DFT results

gaseous GaMe(vinyl), name: methyl(vinyl)gallium
functional: r2SCAN-D4//ωB97X-D3(BJ)
remark: not checked against measurements
ionization energy without geometry relaxation: 7.16 eV
adiabatic IP: 6.05 eV
EA_v: 0.54 eV
adiabatic electron affinity: 1.04 eV
anion vertical detachment energy: 1.35 eV

gaseous RuCl2(NH2), name: amidodichlororuthenium
functional: CCSD(T)//ωB97X-D3(BJ)
remark: not checked against measurements
ionization energy without geometry relaxation: 8.66 eV
adiabatic IP: 8.58 eV
EA_v: 1.90 eV
adiabatic electron affinity: 2.56 eV
anion vertical detachment energy: 2.86 eV

gaseous GaClI, name: chloroiodogallium
functional: CCSD(T)//ωB97X-D3(BJ)
remark: not checked against measurements
ionization energy without geometry relaxation: 8.60 eV
adiabatic IP: 7.68 eV
adiabatic electron affinity: 3.15 eV

gaseous RuO2I, name: iododioxoruthenium
functional: r2SCAN-D4//ωB97X-D3(BJ)
remark: not checked against measurements
ionization energy without geometry relaxation: 9.52 eV
adiabatic electron affinity: 3.07 eV

gaseous BaH, name: barium monohydride
functional: PBE0-D3(BJ)//ωB97X-D3(BJ)
remark: not checked against measurements
ionization energy without geometry relaxation: 4.82 eV
adiabatic IP: 4.79 eV
EA_v: 0.69 eV
adiabatic electron affinity: 0.71 eV
anion vertical detachment energy: 0.74 eV

gaseous SiH2(nBu), name: butyldihydridosilicon
functional: B2GP-PLYP-D3(BJ)//ωB97X-D3(BJ)
remark: not checked against measurements
ionization energy without geometry relaxation: 7.83 eV
adiabatic IP: 6.63 eV
EA_v: 0.50 eV
anion vertical detachment energy: 1.60 eV

gaseous Hf(NEt2)2, name: bis(diethylamido)hafnium
functional: B2GP-PLYP-D3(BJ)//ωB97X-D3(BJ)
remark: not checked against measurements
ionization energy without geometry relaxation: 5.81 eV
adiabatic ionization energy (rearranged cation): 5.13 eV

gaseous SeF5, name: selenium pentafluoride
functional: B2GP-PLYP-D3(BJ)//ωB97X-D3(BJ)
remark: not checked against measurements
ionization energy without geometry relaxation: 12.23 eV
adiabatic IP: 10.80 eV
EA_v: 4.07 eV
anion vertical detachment energy: 6.07 eV